Simulation summary

Calculations on Al<sub>2</sub>GaPAs<sub>2</sub> in #119 with SCAN (remark: doubtful: it includes the strain energy of another functional's geometry) yield a formation energy from the elements of -0.57 eV atom⁻¹.